First-principles data

1. RhIn₄(001) slab (P4/mmm), 12.0 Å thick film: PBEsol work function 3.84 eV
2. HfS₂, sheet: HSE06 lattice constant a 3.649 Å, height between the outermost atoms 2.866 Å
3. Sr₄As₂Te (I4₁/amd), As-site Se (SeAs), 1/8 substitution: PBEsol theoretical widest gap near the Fermi level 1.024 eV, theoretical gap between filled and empty levels 0.000 eV
4. YMn2Ge2 (I4/mmm), neutral Y-on-Mn antisite, 25-atom cell, from the pure elements: r2SCAN formation energy 0.55 eV